Computed values

r2SCAN+rVV10 run on MgAl₂SnAs₄ (space group I4̄) finished: G = 34 GPa, tensile modulus = 86 GPa
r2SCAN+rVV10 run on B1 neodymium monotelluride finished: G = 25 GPa, tensile modulus = 66 GPa
r2SCAN+rVV10 run on Ag₂ZnSiTe₄ (space group I4̄2m) finished: G = 16 GPa, tensile modulus = 43 GPa
r2SCAN+rVV10 run on RhPS (space group R3) finished: G = 116 GPa, tensile modulus = 286 GPa
DFT (r2SCAN) run on Sc₄MgB₄ON₂ (space group R3̄m) finished: G = 131 GPa, tensile modulus = 318 GPa
DFT (r2SCAN) run on YInAl (space group P6₃/mmc) finished: G = 47 GPa, tensile modulus = 115 GPa
r2SCAN+rVV10 run on Tl₂GeS₄ (space group P1̄) finished: G = 9 GPa, tensile modulus = 23 GPa
DFT (PBEsol) run on HfTaHgC (space group R3m) finished: G = 82 GPa, tensile modulus = 212 GPa